Computed values

When Cd3Hg3Se5Te in P3m1 (ε_biax = -1% in the (10-10) plane) is calculated with DFT-PBEsol, the volume is 29 Å³ per atom.